Calculated properties

monoclinic SnPb2MgSe2S2 [P2/m] was studied in DFT (PBEsol), where its formation energy per atom equals -0.67 eV/atom. Within HSEsol, Ba2AuCu [R3m] is found to have a Debye temperature from elastic constants of 118.3 K.